DFT results

With mBEEF, we obtain for Ir₃Si (space group I4/mcm, #140) a density of states within about 0.2 eV of the Fermi energy of 0.554 states/eV per atom.

With revTPSS, we obtain for a thallium aluminum molybdate(10-10) slab (space group P-3m1, #164) (4.8 Å thick film) a calculated bandgap energy of 0.00 eV.

With HSE06 hybrid DFT, we obtain for Ag₄CoIr₃Te₈ (space group R-3m, #166) a calculated bandgap energy of 0.52 eV.

Calculations on the point defect Ga_Pt in AuPt₂Sr₄ (space group R-3m, #166) (with 12.5% gallium) with DFT-LDA yield a density of states within about 0.4 eV of the Fermi energy of 0.575 states/eV per atom.

With HSEsol, we obtain for a CoGe₂Zr₃(100) slab (space group Pnma, #62) (5.3 Å thick film) a calculated bandgap energy of 0.00 eV.

With r2SCAN meta-GGA, we obtain for the point defect Ga_B in B₂Co₃Zr (space group P6/mmm, #191) (1-in-12 replacement) a substitution energy E_sub of 0.94 eV.

Calculations on a two-dimensional structure of arsenic telluride with DFT-LDA yield an ionization potential of 5.14 eV.

Calculations on the neutral point defect Oᵢ in BaCuNiO₅Y (space group P4mm, #99) (36-atom supercell, elemental reference states) with r2SCAN meta-GGA yield a defect formation energy of -0.68 eV.